monoclinic Sc<sub>2</sub>Te<sub>3</sub> in C2/m, no. 12, (010) surface plane, d<sub>slab</sub> = 6.1 Å by HSEsol => calculated min. direct gap 1.407 eV